Calculated properties

| crystal | space group | system | theory | calculated Eg [eV] |
|---|---|---|---|---|
| orthorhombic MoRu3 | Pmm2 | uniaxially strained by -1% along [010] | r2SCAN meta-GGA | 0.0 |
| orthorhombic Bi3Sb2Se | Immm | - | r2SCAN+SOC | 0.0 |